{"formula": "pristine In0.5Ga0.5As (110) facet", "case": "Cl atom (bonded to Hf; one of 2 alike) of intact adsorbed HfCl4, coverage 0.69 per nm²", "xc": "HSE06 ΔSCF on r²SCAN+rVV10 geometries", "remark": "not checked against measurements; the alloy is an ordered stand-in", "core-level Cl 2p3/2 binding-energy shift (relative to Cl bonded to Hf in gaseous HfCl4) [eV]": -2.54}